PET-MAD (a learned potential) predicts that oxygen on a monolayer of Cu on Cu on V(110) has an E_ads(O) at 1/4 ML of -3.19 eV, an incremental adsorption energy of O from 1/4 to 1/2 ML coverage of -1.86 eV, an oxygen adsorption energy for the coverage step from 1/2 to 1 ML of -0.124 eV and a ν_⊥(O) at 1/4 ML of 258 cm-1.
PET-MAD (a learned potential) gives O on Al/Ru/Al(111) (ε = -4.8%) an E_ads(O) at 1/4 ML of -5.31 eV, an incremental adsorption energy of O from 1/4 to 1/2 ML coverage of -5.30 eV, an oxygen adsorption energy for the coverage step from 1/2 to 1 ML of -5.82 eV and a ν_⊥(O) at 1/4 ML of 442 cm-1.
BEEF-vdW (Quantum ESPRESSO) gives O_ads on Au/Ag(111) capped with one monolayer of Fe (strain = -4.8%) an E_ads(O) at 1/4 ML of -3.67 eV, an incremental adsorption energy of O from 1/4 to 1/2 ML coverage of -3.06 eV, an oxygen adsorption energy for the coverage step from 1/2 to 1 ML of -2.05 eV, a Φ(1/4 ML) − Φ(clean) of 0.32 eV and a ν_⊥(O) at 1/4 ML of 360 cm-1.
PET-MAD (a learned potential) predicts that chemisorbed oxygen on Cu/Ni(111) capped with one monolayer of Ni has an E_ads(O) at 1/4 ML of -3.71 eV, an incremental adsorption energy of O from 1/4 to 1/2 ML coverage of -2.57 eV, an oxygen adsorption energy for the coverage step from 1/2 to 1 ML of -0.792 eV and a ν_⊥(O) at 1/4 ML of 552 cm-1.